Calculated properties

r2SCAN predicts that the Sr-Pd compound Sr2Pd [#140] has a ΔHf of -0.40 eV per atom. rMS-RPBEl gives the W-Mo-Ru-Rh compound WMoRuRh [#47] a near-Fermi-level density of states (DOS, window half-width ≈ 0.4 eV) of 0.764 states/eV per atom. r2SCAN predicts that a (001) slab of gadolinium disulfide (GdS2) [#14] (15.5 Å thin film) has a calculated band gap Eg of 1.31 eV. rMS-RPBEl predicts that the (100) surface of Ga2SbS4 [I4/m] (10.8 Å film) has a near-Fermi-level density of states (DOS, window half-width ≈ 0.2 eV) of 0.665 states/eV per atom. r2SCAN gives the Sr-Pt-Al-Sn compound Sr3PtAl3Sn2 [#189] a volume per atom of 25.3 Å³ per atom. r2SCAN+rVV10 gives the Fe_Mn defect in quadruple perovskite CaCu3Mn4O12 (x_Fe = 25%) a total spin magnetic moment of the cell of 16 μ_B and a largest atomic spin magnetic moment of 3.875 μ_B. PBEsol predicts that a (001) slab of Hf-Cu-Zn compound Hf6CuZn5 [#71] (20.7 Å thin film) has a surface energy of 1.95 J m⁻². LDA predicts that the Te_I defect in NaH2I [#11] (1 out of 8) has a total spin magnetic moment of the cell of 1 μ_B and a largest atomic spin magnetic moment of 0.330 μ_B. r2SCAN predicts that a (100) slab of gold indium tin antimonide Au4InSnSb2 [#139] (8.5 Å thin film) has an average nearest-neighbor distance of 2.785 Å, a separation of the film's two opposite outermost atomic planes of 5.798 Å and a minimum interatomic distance of 2.717 Å. PBEsol gives the neutral S_i defect in Al2SSe2 [#44] (45-atom cell, chemical potentials of the pure elements) a defect formation energy of 0.62 eV. PBEsol predicts that the Sb_Ta defect in TaRe3S4Te4 [#160] (1 out of 4) has a near-Fermi-level density of states (DOS, window half-width ≈ 0.4 eV) of 0.405 states/eV per atom. HSE06 predicts that a (11-20) slab of rubidium sodium iridium chloride Rb2NaIrCl6 [#164] (10.5 Å thin film) has a CBM depth below vacuum of 3.02 eV. r2SCAN predicts that the neutral Va_Cu defect in Au-Cu compound AuCu3 [#194] (24-atom simulation cell) has a near-Fermi-level density of states (DOS, window half-width ≈ 0.4 eV) of 0.299 states/eV per atom. HSE06 predicts that a (100) slab of rhodium tin telluride RhSnTe [#14] (11.8 Å thin film) has a calculated band gap Eg of 0.30 eV. PBEsol gives the chromium hafnium carbide Cr2Hf2C3 [#12] a lowest zone-center optical phonon frequency (negative if imaginary) of 132.7 cm^-1. LDA predicts that the (10-10) surface of IrRhPd [P-3m1] (9.4 Å film) (remark: doubtful: it includes the strain energy of another functional's geometry) has a surface energy of 3.03 J m⁻².